First-principles data

low-density a-InGaZnO4 model with ρ = 5.24 g·cm⁻³, O atom (bonded to 1 In, 1 Ga and 1 Zn at 1.84 to 2.07 Å), defect-free, melt-quenched sample 8 / r2SCAN meta-GGA (remark: such values missed their lab check; a learned potential made the glass) / C_Q (e²qQ/h) of ¹⁷O: 4.70 MHz / asymmetry parameter η of the electric field gradient tensor: 0.81
amorphous In-Ga-Zn-O (In:Ga:Zn = 2:1:1), O atom (bonded to 2 In, 1 Ga and 1 Zn; 3.84 Å from the defect) at interstitial H (charge -1; as H on metal; nearest metals In at 1.8 Å, Ga at 2.6 Å, Zn at 2.7 Å, Zn at 2.7 Å and In at 2.7 Å) / LAK on r2SCAN geometries (remark: such values missed their lab check; a learned potential made the glass; usually not the lowest form at this charge; includes a lasting rearrangement of the glass) / C_Q (e²qQ/h) of ¹⁷O: -1.99 MHz
amorphous In-Ga-Zn oxide (In:Ga:Zn = 2:2:1), O atom (bonded to 1 In, 1 Ga and 1 Zn at 1.86 to 2.09 Å), defect-free, quenched sample 2 / r2SCAN meta-GGA (remark: such values missed their lab check; a learned potential made the glass; the sign means little, as η is near 1) / C_Q (e²qQ/h) of ¹⁷O: -3.49 MHz / asymmetry parameter η of the electric field gradient tensor: 0.94
a-Ga2O3, O atom (bonded to 3 Ga at 1.87 to 1.98 Å), defect-free, melt-quenched sample 3 / r2SCAN with semicore states (remark: such values missed their lab check; a learned potential made the glass) / C_Q (e²qQ/h) of ¹⁷O: 4.91 MHz
amorphous In-Ga-Zn oxide (In:Ga:Zn = 1:2:1), O atom (bonded to 3 Ga; 2.96 Å from the defect) at interstitial H (charge -1; as a hydroxyl; nearest metals Zn at 2.5 Å, Zn at 2.5 Å, Zn at 2.5 Å, Ga at 3.2 Å and Ga at 3.2 Å) / r2SCAN meta-GGA (remark: such values missed their lab check; a learned potential made the glass; metals trap two of the electrons, and in HSE06 such forms are almost never as stable as charge +1; includes a lasting rearrangement of the glass) / C_Q (e²qQ/h) of ¹⁷O: 5.57 MHz / asymmetry parameter η of the electric field gradient tensor: 0.45
amorphous In-Ga-Zn oxide (In:Ga:Zn = 3:1:1), O atom (bonded to 2 In, 1 Ga and 1 Zn; to 1 In, 1 Ga and 1 Zn without the defect; 2.74 Å from the defect) at an O vacancy (charge 0; the missing O was bonded to 2 In, 1 Ga and 1 Zn; nearest metals In at 1.4 Å, Ga at 1.7 Å, Zn at 2.5 Å, In at 2.5 Å and In at 3.7 Å) / r2SCAN meta-GGA (remark: such values missed their lab check; a learned potential made the glass; the sign means little, as η is near 1) / C_Q (e²qQ/h) of ¹⁷O: 3.92 MHz / asymmetry parameter η of the electric field gradient tensor: 0.90
amorphous In-Ga-Zn-O (In:Ga:Zn = 1:3:2), O atom (bonded to 2 Ga and 1 Zn; 3.09 Å from the defect) at an O vacancy holding one H (charge +1; as H on metal; the missing O was bonded to 3 Ga; nearest metals Ga at 1.7 Å, Ga at 1.9 Å, Ga at 2.0 Å, Zn at 3.5 Å and Zn at 3.5 Å) / HSE06 on r2SCAN geometries (remark: such values missed their lab check; a learned potential made the glass) / C_Q (e²qQ/h) of ¹⁷O: 6.71 MHz
a-In2O3, O atom (bonded to 4 In; 3.48 Å from the defect) at an O vacancy (charge +2; the missing O was bonded to 3 In; nearest metals In at 2.5 Å, In at 2.7 Å, In at 2.8 Å, In at 2.9 Å and In at 3.6 Å) / HSE06 on r2SCAN geometries (remark: such values missed their lab check; a learned potential made the glass) / C_Q (e²qQ/h) of ¹⁷O: 2.85 MHz
Ga-Zn-O in the amorphous phase (Ga:Zn at. ratio 2:1), O atom (bonded to 2 Ga and 1 Zn; 3.02 Å from the defect) at an O vacancy holding one H (charge +1; as H on metal; the missing O was bonded to 3 Ga; nearest metals Ga at 1.9 Å, Ga at 2.4 Å, Ga at 2.6 Å, Ga at 3.0 Å and Zn at 3.3 Å) / LAK on r2SCAN geometries (remark: such values missed their lab check; a learned potential made the glass; includes a lasting rearrangement of the glass) / C_Q (e²qQ/h) of ¹⁷O: -4.90 MHz
amorphous In-Zn oxide (In:Zn = 1:2), O atom (bonded to 3 In and 1 Zn; 3.84 Å from the defect) at interstitial H (charge +1; as a hydroxyl; nearest metals Zn at 2.5 Å, In at 2.5 Å, In at 2.7 Å, In at 2.7 Å and In at 2.8 Å) / LAK on r2SCAN geometries (remark: such values missed their lab check; a learned potential made the glass) / C_Q (e²qQ/h) of ¹⁷O: 1.48 MHz
amorphous In-Ga-Zn oxide (In:Ga:Zn = 3:2:1), O atom (bonded to 2 In, 1 Ga and 1 Zn; 2.86 Å from the defect) at an O vacancy holding one H (charge +1; as H on metal; the missing O was bonded to 2 In and 1 Zn; nearest metals In at 1.9 Å, Zn at 2.3 Å, In at 2.6 Å, Ga at 2.9 Å and Ga at 3.3 Å) / r2SCAN meta-GGA (remark: such values missed their lab check; a learned potential made the glass; includes a lasting rearrangement of the glass) / C_Q (e²qQ/h) of ¹⁷O: 1.70 MHz / asymmetry parameter η of the electric field gradient tensor: 0.81
amorphous In-Ga-Zn oxide (In:Ga:Zn = 2:1:3), O atom (bonded to 1 Ga and 3 Zn; 3.26 Å from the defect) at interstitial H (charge -1; as H on metal; nearest metals Zn at 1.6 Å, Zn at 1.7 Å, In at 2.9 Å, In at 3.1 Å and Zn at 3.3 Å) / HSE06 on r2SCAN geometries (remark: such values missed their lab check; a learned potential made the glass; usually not the lowest form at this charge) / C_Q (e²qQ/h) of ¹⁷O: 1.72 MHz
amorphous In-Ga-Zn-O (In:Ga:Zn = 2:3:1), O atom (bonded to 2 In and 2 Zn; 2.55 Å from the defect) at interstitial H (charge -1; as H on metal; nearest metals In at 1.8 Å, Ga at 1.8 Å, Zn at 2.8 Å, Ga at 3.0 Å and In at 3.1 Å) / r2SCAN meta-GGA (remark: such values missed their lab check; a learned potential made the glass; usually not the lowest form at this charge) / C_Q (e²qQ/h) of ¹⁷O: 1.23 MHz / asymmetry parameter η of the electric field gradient tensor: 0.58
amorphous Ga-Zn oxide (Ga:Zn = 5:1), O atom (bonded to 3 Ga and 1 Zn; to 2 Ga and 1 Zn without the defect; 2.50 Å from the defect) at interstitial H (charge -1; as H on metal; nearest metals Ga at 1.7 Å, Ga at 2.0 Å, Ga at 2.5 Å, Zn at 2.9 Å and Ga at 3.1 Å) / r2SCAN meta-GGA (remark: such values missed their lab check; a learned potential made the glass; usually not the lowest form at this charge) / C_Q (e²qQ/h) of ¹⁷O: 3.64 MHz / asymmetry parameter η of the electric field gradient tensor: 0.84
In-Zn-O in the amorphous phase (In:Zn at. ratio 1:1), O atom (bonded to 3 In; 2.67 Å from the defect) at interstitial H (charge +1; as a hydroxyl; nearest metals Zn at 2.4 Å, Zn at 2.6 Å, In at 2.6 Å, In at 2.8 Å and In at 3.0 Å) / LAK on r2SCAN geometries (remark: such values missed their lab check; a learned potential made the glass) / C_Q (e²qQ/h) of ¹⁷O: 4.82 MHz
amorphous In-Ga-Zn oxide (In:Ga:Zn = 1:4:1), O atom (bonded to 2 Ga and 1 Zn; 3.15 Å from the defect) at an O vacancy holding two H (charge +2; as one H on metal and a hydroxyl; the missing O was bonded to 3 Ga; nearest metals Ga at 1.8 Å, Ga at 2.4 Å, Ga at 2.8 Å, Ga at 2.9 Å and Ga at 3.1 Å) / HSE06 on r2SCAN geometries (remark: such values missed their lab check; a learned potential made the glass; the sign means little, as η is near 1) / C_Q (e²qQ/h) of ¹⁷O: 5.05 MHz
amorphous In-Ga-Zn-O (In:Ga:Zn = 1:1:2), O atom (bonded to 1 In, 1 Ga and 2 Zn; 3.07 Å from the defect) at an O vacancy (charge 0; the missing O was bonded to 1 In and 2 Ga; nearest metals Ga at 1.5 Å, Ga at 1.6 Å, In at 2.3 Å, Zn at 3.1 Å and Ga at 3.4 Å) / r2SCAN meta-GGA (remark: such values missed their lab check; a learned potential made the glass) / C_Q (e²qQ/h) of ¹⁷O: -2.06 MHz / asymmetry parameter η of the electric field gradient tensor: 0.89
amorphous In-Ga-Zn oxide (In:Ga:Zn = 4:1:1), O atom (bonded to 3 In and 1 Zn; 2.57 Å from the defect) at interstitial H (charge -1; as H on metal; nearest metals In at 1.8 Å, In at 2.0 Å, In at 2.9 Å, In at 3.0 Å and Ga at 3.0 Å) / r2SCAN meta-GGA (remark: such values missed their lab check; a learned potential made the glass; usually not the lowest form at this charge) / C_Q (e²qQ/h) of ¹⁷O: 2.80 MHz / asymmetry parameter η of the electric field gradient tensor: 0.82
amorphous In-Ga-Zn-O (In:Ga:Zn = 3:1:2), O atom (bonded to 1 In, 1 Ga and 2 Zn; to 1 In and 2 Zn without the defect; 3.63 Å from the defect) at interstitial H (charge +1; as a hydroxyl; nearest metals In at 2.5 Å, Zn at 2.5 Å, Zn at 2.5 Å, Ga at 2.7 Å and Ga at 3.0 Å) / LAK on r2SCAN geometries (remark: such values missed their lab check; a learned potential made the glass) / C_Q (e²qQ/h) of ¹⁷O: -3.20 MHz
Ga-Zn-O in the amorphous phase (Ga:Zn at. ratio 1:1), O atom (bonded to 1 Ga and 2 Zn at 1.78 to 1.91 Å), defect-free, melt-quenched sample 1 / HSE06 on r2SCAN geometries (remark: such values missed their lab check; a learned potential made the glass; the sign means little, as η is near 1) / C_Q (e²qQ/h) of ¹⁷O: -5.12 MHz
amorphous In-Ga-Zn oxide (In:Ga:Zn = 10:1:1), O atom (bonded to 2 In and 1 Ga; 3.88 Å from the defect) at an O vacancy holding two H (charge 0; as two H on metals; the missing O was bonded to 3 In; nearest metals In at 1.7 Å, In at 2.3 Å, In at 2.3 Å, In at 3.1 Å and In at 3.6 Å) / LAK on r2SCAN geometries (remark: such values missed their lab check; a learned potential made the glass) / C_Q (e²qQ/h) of ¹⁷O: 5.36 MHz
amorphous In-Ga-Zn-O (In:Ga:Zn = 2:1:2), O atom (bonded to 4 In; 3.45 Å from the defect) at an O vacancy (charge 0; the missing O was bonded to 1 In, 1 Ga and 2 Zn; nearest metals Zn at 1.5 Å, Ga at 1.7 Å, In at 1.9 Å, Zn at 2.6 Å and Zn at 3.6 Å) / LAK on r2SCAN geometries (remark: such values missed their lab check; a learned potential made the glass) / C_Q (e²qQ/h) of ¹⁷O: -2.28 MHz
amorphous In-Ga-Zn-O (In:Ga:Zn = 1:3:6), O atom (bonded to 1 Ga and 3 Zn; 2.69 Å from the defect) at an O vacancy holding one H (charge +1; as H on metal; the missing O was bonded to 1 In, 2 Ga and 1 Zn; nearest metals Ga at 1.8 Å, Zn at 1.9 Å, In at 2.6 Å, Ga at 2.9 Å and Ga at 3.3 Å) / HSE06 on r2SCAN geometries (remark: such values missed their lab check; a learned potential made the glass; includes a lasting rearrangement of the glass) / C_Q (e²qQ/h) of ¹⁷O: -2.72 MHz